DFT results

- La2Ru2Zn2C (C2/m): r²SCAN La 5d partial density of states at the Fermi level per eV per La atom 0.65, La 4f partial density of states at the Fermi level per eV per La atom 0.090, Ru 4d partial density of states at the Fermi level per eV per Ru atom 0.68, Zn 3d partial density of states at the Fermi level per eV per Zn atom 0.015, C 2p partial density of states at the Fermi level per eV per C atom 0.24
- Ba3PaTi2O9 (P-3m1): r²SCAN electronic density of states N(EF) with SO coupling 0.24 per eV per atom
- AgSr₈Zn₂ (C2/m): r²SCAN mean atomic volume 40.3 A^3/atom
- CaF₁₁Nb₂ (Ibam): HSE06 calculated bandgap Eg for a single spin orientation 7.08 eV